Simulation summary

threefold-coordinated F adjacent to Ti in polar HfO2 at Δμ(O) = −4.5 eV
functional: VASP (PBEsol, Makov-Payne)
remark: Fermi level 2 eV below the conduction edge
formation energy of the defect: -1.45 eV

F at a three-coordinated site adjacent to Ge in ZrO2 (Δμ(O) = −3.7 eV)
functional: VASP (PBEsol, Makov-Payne)
remark: Fermi level 2 eV below the conduction edge
formation energy of the defect: 0.477 eV